Calculated properties

- In$_{2}$AlPAs$_{2}$ (space group Cm), under uniaxial strain of +1.6% in the [010] direction: B3LYP theoretical energy gap 1.95 eV
- In$_{8}$P$_{3}$As$_{5}$ (space group Amm2), Amm2 chemical order, 54% hetero-pairs: PBEsol theoretical energy gap 0.00 eV
- RuZrMo$_{4}$N$_{6}$ (space group P3m1), under uniaxial strain of +2% in the [1-100] direction: PBE theoretical energy gap 0.00 eV
- Ti$_{3}$Mo$_{3}$Co$_{7}$ (space group R3m), (11-20) in-plane biaxial strain of -1.5%: r²SCAN+rVV10 theoretical energy gap 0.00 eV